Calculated properties

When a neutral missing chlorine atom (VCl) in Cs2ThCl6 (space group P-3m1) (27-atom supercell) is calculated with DFT-r2SCAN, the average outward displacement of the defect's nearest neighbors is 0.080 angstrom and the greatest distance moved by any host atom is 0.236 angstrom.

We ran DFT-r2SCAN on a neutral Sn vacancy (site 1 of 2) in PbSn4Te5 (space group C2/m) (30-atom cell) and found that its average outward displacement of the defect's nearest neighbors is 0.034 angstrom and its greatest distance moved by any host atom is 0.153 angstrom.

We ran DFT-r2SCAN on a neutral Bi vacancy (next to 6 Cu) in AuCu5Sn4Bi2 (space group P3m1) (36-atom cell) and found that its average outward displacement of the defect's nearest neighbors is -0.033 angstrom and its greatest distance moved by any host atom is 0.103 angstrom.

We ran DFT-r2SCAN on a neutral missing sodium atom (VNa) (13-fold site) in Na5GaGe2 (space group P2_1/m) (32-atom supercell) and found that its average outward displacement of the defect's nearest neighbors is -0.150 angstrom and its greatest distance moved by any host atom is 1.291 angstrom.

We ran DFT-r2SCAN on a neutral missing sodium atom (VNa) in disodium hexafluoroiridate (space group P-31m) (27-atom supercell) and found that its average outward displacement of the defect's nearest neighbors is 0.071 angstrom and its greatest distance moved by any host atom is 0.326 angstrom.

We ran DFT-PBEsol on a neutral Co-on-Rh antisite in Rh4Co (space group I4/m) (30-atom cell) and found that its average outward displacement of the defect's nearest neighbors is -0.027 angstrom and its greatest distance moved by any host atom is 0.040 angstrom.

We ran DFT-r2SCAN on a neutral missing sulfur atom (VS) (site 2 of 3) in Pb3Cd2S5 (space group C2/m) (30-atom supercell) and found that its average outward displacement of the defect's nearest neighbors is -0.040 angstrom and its greatest distance moved by any host atom is 0.271 angstrom.

We ran DFT-r2SCAN on a neutral Mn vacancy in MnCo2Si (space group P4/mmm) (32-atom cell) and found that its average outward displacement of the defect's nearest neighbors is -0.025 angstrom and its greatest distance moved by any host atom is 0.031 angstrom.

We ran DFT-r2SCAN on a neutral tungsten-on-zinc antisite defect (WZn) in W2Rh3Zn (space group P4/mmm) (24-atom supercell) and found that its average outward displacement of the defect's nearest neighbors is -0.013 angstrom and its greatest distance moved by any host atom is 0.074 angstrom.

We ran DFT-PBEsol on a neutral Ni vacancy (site 2 of 2) in Ti8PdNi3 (space group P4/mmm) (48-atom cell) and found that its average outward displacement of the defect's nearest neighbors is -0.069 angstrom and its greatest distance moved by any host atom is 0.091 angstrom.

When a neutral missing platinum atom (VPt) (site 1 of 3) in Ba2Pt5Ga4 (space group Fmmm) (33-atom supercell) is calculated with DFT-r2SCAN (remark: doubtful: the result may have an error that comes from the set-up or the analysis), the average outward displacement of the defect's nearest neighbors is -0.107 angstrom.

When a neutral missing rhodium atom (VRh) (8-fold site) in MnRh3Zn4 (space group P4/mmm) (32-atom supercell) is calculated with DFT-r2SCAN, the average outward displacement of the defect's nearest neighbors is -0.049 angstrom and the greatest distance moved by any host atom is 0.049 angstrom.

When a neutral missing bismuth atom (VBi) in Pd6ZnBi (space group P4/mmm) (32-atom supercell) is calculated with DFT-r2SCAN, the average outward displacement of the defect's nearest neighbors is -0.059 angstrom and the greatest distance moved by any host atom is 0.136 angstrom.

When a neutral missing silicon atom (VSi) (next to 3 Ti and 3 W) in WTi2C2Si (space group P3m1) (48-atom supercell) is calculated with DFT-r2SCAN, the average outward displacement of the defect's nearest neighbors is 0.057 angstrom and the greatest distance moved by any host atom is 0.153 angstrom.

We ran DFT-r2SCAN on a neutral missing barium atom (VBa) in BaCoS2O8 (space group R-3) (48-atom supercell) and found that its average outward displacement of the defect's nearest neighbors is 0.090 angstrom and its greatest distance moved by any host atom is 0.135 angstrom.

We ran DFT-r2SCAN on a neutral missing platinum atom (VPt) (next to 4 Ag and 8 Pt) in Pt3Ag5 (space group P4/mmm) (32-atom supercell) and found that its average outward displacement of the defect's nearest neighbors is -0.050 angstrom and its greatest distance moved by any host atom is 0.086 angstrom.